Calculated properties

With GGA-PBEsol, we obtain for orthorhombic YRhC2 in Amm2, No. 38 a volume of 13 Å^3/atom.
Calculations on Nb2AlSiGe in Imm2 with r²SCAN yield a lowest zone-center optical phonon frequency (negative if imaginary) of 92.90 cm^-1.
Calculations on Zn2GeSeS3 in Cm with GGA-PBEsol yield a lowest zone-center optical phonon frequency (negative if imaginary) of 86.33 cm^-1, a relative permittivity εr (electronic contribution, averaged over directions) of 6.666 and a long-wavelength index of refraction (isotropic average) of 2.582.
With PET-OMAD-S (machine-learned potential), we obtain for triclinic YSc5WO12 in P1, No. 1 (under biaxial strain of -1% in the (001) plane) a volume of 11 Å^3/atom.